Calculations on tetragonal Li2MnHfF8 [I-4] with r2SCAN+U (remark: the magnetic order is undecided) yield a total magnetic moment per atom of 0.42 μB/atom. With r2SCAN+rVV10, we obtain for monoclinic KInSn2S6 [Cm] a total magnetic moment per atom of 0.00 μB/atom.